First-principles data

[hybrid DFT (HSE06)] Si1 Ti8 [I4/mmm], (100) facet, d_slab = 12.9 Å: work function Φ = 3.7 eV
[WC] Ag5 Ba1 Zn2 [Immm], (010) facet, d_slab = 3.8 Å: work function Φ = 3.5 eV
[MS0] Si1 Ta1 Ti1, (100)-oriented slab, thickness: approx. 11 Å, indexing: ordered cell: work function Φ = 4.0 eV
[DFT (LDA)] MgPd6Ga8, (10-11) film, about 12 Å thick (on the ordered crystal's own axes), with Sn for the outermost Ga: work function Φ = 4.6 eV
[DFT (r2SCAN)] La2 O3 Y1 [P-3m1], (10-10) facet, d_slab = 12.1 Å: work function Φ = 3.0 eV
[hybrid DFT (HSE06)] Sb2 Sn1 Ti6, (10-10)-oriented slab, ≈12-Å-thick layer with the outermost Ti substituted by Ta, indices in the ordered crystal's lattice basis: work function Φ = 4.2 eV
[HISS] Pd8SbSe2 [C2/m], (100) surface, 13.9 Å film: work function Φ = 4.9 eV
[r2SCAN+SOC] Cu1 Ga1 La1 [P-62m], (10-10) facet, d_slab = 12.2 Å: work function Φ = 2.7 eV
[hybrid DFT (HSE06)] Pt4 Ti1, (001)-oriented slab, thickness: approx. 14 Å, indexing: ordered cell: work function Φ = 4.7 eV
[AM05] LaRhAsF [P4/nmm], (101) surface, 10.9 Å film: work function Φ = 3.5 eV
[hybrid DFT (HSE06)] Ag5 Al3, (100)-oriented slab, film thickness ca. 9 Å, Miller indices {103} in the underlying tetragonal lattice, Cu substitution at the outermost Ag positions: work function Φ = 4.3 eV
[DFT (r2SCAN)] Zr5Fe4Rh [P4/mmm], (110) surface, 6.7 Å film: work function Φ = 4.1 eV
[v2-sregTM] S5 Sc5 Se1 [C2/m], (100) facet, d_slab = 16.4 Å: work function Φ = 3.5 eV
[DFT (PBEsol)] Pd2 Pt1 Te6, (11-20)-oriented slab, ~10 Å slab cut parallel to {10-10} of the hexagonal parent structure, with S occupying the outermost Te sites: work function Φ = 5.5 eV
[hybrid DFT (HSE06)] Mg5Rh6Sn [Cmmm], (010) surface, 13.1 Å film: work function Φ = 4.3 eV
[TM] Sc2TiB6 [P6/mmm], (10-10) surface, 4.6 Å film: work function Φ = 4.0 eV